Formula & Space group & Case & Theory & Maximum site-projected spin moment [Bohr magnetons] \\
\hline
trigonal RbFeGaF$_{6}$ & P312 & shear strain of +2.4% between the [0001] and [1$\bar{1}$00] directions & PBE0 & 3.634 \\